Calculated properties

Q: What does r2SCAN give for C replacing Ge in SiGe (R-3m, rhombohedral) (1 in 14)?
A: The a-axis lattice constant is 3.869 Å, the c is 18.93 Å, the mean distance between the dopant and its 4 nearest neighbours is 2.042 Å and the relative variation of the volume per atom is -4.399 %.

Q: What does PET-OMAD-S (machine-learned potential) give for ThCr2Si2-type BaRh2As2 (I4/mmm)?
A: The mean atomic volume is 20.8 Å3/atom.

Task: estimate the PET-OMAD-S (machine-learned potential) result for Al2PAs (Pmc2_1, orthorhombic).
Answer: E_f -0.49 eV per atom

Q: What does PW91 give for a film with its surfaces parallel to the (101) planes of BaZn2As2 (about 8 Å thick (on the ordered crystal's own axes))?
A: The VBM depth below vacuum is 4.47 eV.

Task: estimate the PBEsol result for neutral interstitial Ru in fcc ruthenium (27-atom cell, from the pure elements).
Answer: defect formation energy 7.92 eV

Q: What does PBEsol give for Sb4S3Te3 (Cm, monoclinic)?
A: The a-axis lattice constant is 19.82 Å, the cell parameter along the b axis is 4.076 Å, the c is 6.981 Å, the density is 5.768 g/cc, the mean nearest-neighbor separation is 2.752 Å and the ∠(a, c) of the conventional cell is 99.58 deg.

Q: What does PBEsol give for a neutral Li vacancy in ferroelectric LiNbO3 (R3c) (40-atom cell)?
A: The average outward relaxation of the first-neighbor shell around the defect is 0.108 Å and the maximum host-atom displacement is 0.138 Å.

Task: estimate the PBEsol result for the (11-20) surface of Li2TaNbO6 (R-3) (10.4 Å film) (remark: doubtful: it includes the strain energy of another functional's geometry).
Answer: surface formation energy 1.06 J/m2

Task: estimate the PBEsol result for the (10-10) surface of Sc2InAl3N6 (P31m, trigonal) (4.9 Å film).
Answer: electron affinity 2.75 eV

Q: What does PBEsol give for the (10-10) surface of RhCo (P6_3/mmc, hexagonal) (4.5 Å film)?
A: The workfunction is 5.06 eV.

Task: estimate the PBEsol result for the (11-20) surface of WRu (R-3m, rhombohedral) (6.9 Å film) (remark: doubtful).
Answer: density of states N(E) averaged over approximately EF ± 0.2 eV 1.017 states/eV per atom

Q: What does SevenNet-0+D3(BJ) (machine-learned potential) give for S replacing O (site 3 of 3) in HfSn3O8 (C2/m, monoclinic) (1 in 16)?
A: The substitution energy E_sub is 4.03 eV.